Simulation summary

Q: What does r²SCAN give for O6 Rb1 Ru1 Te1 (P312)?
A: The ΔE to next VB (same spin) is 0.12 eV.

Task: estimate the r2SCAN+U+rVV10 result for C3H7CoNO7 (P2_12_12_1).
Answer: ΔE to next VB (same spin) 0.00 eV

Q: What does r2SCAN+rVV10 give for Br7 Ru1 Tl3 (P1)?
A: The ΔE to next VB (same spin) is 0.25 eV.

Q: What does r²SCAN give for Ag1 O8 P2 Pu1 (P-1)?
A: The ΔE to next VB (same spin) is 0.10 eV.

Q: What does r2SCAN+U give for BaCr2(P2O7)2 (P-1)?
A: The ΔE to next VB (same spin) is 0.00 eV.

Task: estimate the r2SCAN+rVV10 result for Ag1 Cl5 Ga1 (C2/c).
Answer: ΔE to next VB (same spin) 0.00 eV

Q: What does r2SCAN+U give for Ca2 Na3 O6 W1 (C2/m)?
A: The ΔE to next VB (same spin) is 2.19 eV.

Q: What does r2SCAN+U give for Co2CrO5 (C2/c)?
A: The ΔE to next VB (same spin) is 0.20 eV.

Q: What does r2SCAN+U give for Cl6 Li2 Mn1 Sn1 (R3)?
A: The ΔE to next VB (same spin) is 0.09 eV.

Task: estimate the r2SCAN+U result for Ba3 Hf1 O9 V2 (C2).
Answer: ΔE to next VB (same spin) 0.00 eV

Q: What does r²SCAN give for Br1 Eu1 H1 O1 (C2/m)?
A: The ΔE to next VB (same spin) is 0.00 eV.

Q: What does r2SCAN+U give for Co1 La2 O6 Pt1 (R-3)?
A: The ΔE to next VB (same spin) is 0.01 eV.

Q: What does r2SCAN+U give for Mn3Ti3Sn2O16 (Cm)?
A: The ΔE to next VB (same spin) is 0.05 eV.

Task: estimate the r2SCAN+rVV10 result for Sr2(O2)Br3 (C2/m).
Answer: ΔE to next VB (same spin) 0.33 eV

Task: estimate the r²SCAN result for Cs2 O12 Pu3 Sr1 (R-3m).
Answer: ΔE to next VB (same spin) 0.52 eV

Task: estimate the r²SCAN result for Fe1 Na3 S3 (P2_1/c).
Answer: ΔE to next VB (same spin) 0.00 eV